First-principles data

Calculations on Si2CN4 (Aea2) (-1% biaxial strain in the (001) plane) with HSE06 yield a calculated E_g of 5.83 eV.
Calculations on strontium indium oxide (Pnma) with HSE06 yield a calculated E_g of 3.51 eV. In the lab, SrIn2O4 (Pnma) shows a band gap of 3.6 eV (tunnel structure).
Calculations on La6LuScO2 (Fm-3m) (-0.5% biaxial strain in the (001) plane) with r²SCAN+D3(BJ) yield a calculated E_g of 0.00 eV.
With r²SCAN0, we obtain for Al2NP (R3m) (at 2.5 GPa) a calculated E_g of 1.28 eV.